Calculated properties

[DFT-LDA] InAlBP₃ (P3m1): bulk elastic modulus = 90 GPa
[DFT (PBEsol)] LaCu2BiO2S2 (P4mm): mass density = 7.436 g/cc, average nearest-neighbour interatomic distance = 2.329 Å, length of lattice vector a = 3.892 Å, lattice parameter c = 8.421 Å, average of the 4 shortest interatomic distances from the S site = 2.374 Å